Calculated properties

[B2GP-PLYP-D3(BJ)//ωB97X-D3(BJ)] reaction HfH2Cl(g) → HfH2(g) + Cl(g) (remark: not checked against measurements): bond dissociation energy at 0 K = 5.52 eV
[r²SCAN-D4//ωB97X-D3(BJ)] gas-phase dissociation Te(tBu) → Te + tBu (remark: not checked against measurements): bond dissociation energy at 0 K = 1.81 eV
[r²SCAN-D4//ωB97X-D3(BJ)] reaction CHClBr2(g) → CClBr2(g) + H(g) (remark: not checked against measurements): bond dissociation energy at 0 K = 3.71 eV
[ωB97M-V//ωB97X-D3(BJ)] gas-phase dissociation GaMe(AsH3) → GaMe + AsH3 (remark: not checked against measurements): bond dissociation energy at 0 K = 0.08 eV
[ωB97M-V//ωB97X-D3(BJ)] gas-phase dissociation Cu(acac)(OH2) → Cu(OH2) + acac, acac: acetylacetonato (remark: not checked against measurements): bond dissociation energy at 0 K = 3.89 eV
[CCSD(T)//ωB97X-D3(BJ)] the gas-phase dissociation SbH2(SiH3) → SbH2 + SiH3 (remark: not checked against measurements): bond dissociation energy at 0 K = 2.40 eV
[B2GP-PLYP-D3(BJ)//ωB97X-D3(BJ)] gas-phase dissociation Fe(CO)3(CNMe) → Fe(CO)2(CNMe) + CO, CNMe: methyl isocyanide (remark: not checked against measurements; a ground state's spin is unsure; spin-contaminated; an electronic state is unsure): bond dissociation energy at 0 K = 2.15 eV
[CCSD(T)//ωB97X-D3(BJ)] reaction GeF2(NH2)2(g) → GeF(NH2)2(g) + F(g) (remark: not checked against measurements): bond dissociation energy at 0 K = 5.69 eV
[ωB97M-V//ωB97X-D3(BJ)] vapor-phase WCl5(C2H4) splitting into neutral WCl5 and C2H4 fragments (remark: not checked against measurements): bond dissociation energy at 0 K = 0.33 eV
[r²SCAN-D4//ωB97X-D3(BJ)] the gas-phase dissociation InCl(NH3) → In(NH3) + Cl (remark: not checked against measurements): bond dissociation energy at 0 K = 4.58 eV
[r²SCAN-D4//ωB97X-D3(BJ)] gas-phase dissociation MoO(OMe) → Mo(OMe) + O (remark: not checked against measurements): bond dissociation energy at 0 K = 6.78 eV
[B2GP-PLYP-D3(BJ)//ωB97X-D3(BJ)] reaction SiFI2(g) → SiFI(g) + I(g) (remark: not checked against measurements): bond dissociation energy at 0 K = 1.46 eV
[PBE0-D3(BJ)//ωB97X-D3(BJ)] gas-phase dissociation PMe2(NHMe) → PMe2 + NHMe (remark: not checked against measurements): bond dissociation energy at 0 K = 3.06 eV
[r²SCAN-D4//ωB97X-D3(BJ)] gas-phase dissociation HfCpH → HfCp + H (remark: not checked against measurements; a ground state's spin is unsure; a structure keeps a stray imaginary mode): bond dissociation energy at 0 K = 3.10 eV
[CCSD(T)//ωB97X-D3(BJ)] reaction ZnFBr(g) → ZnF(g) + Br(g) (remark: not checked against measurements): bond dissociation energy at 0 K = 3.92 eV
[B2GP-PLYP-D3(BJ)//ωB97X-D3(BJ)] reaction RuO3F2(g) → RuO2F2(g) + O(g) (remark: not checked against measurements): bond dissociation energy at 0 K = 0.93 eV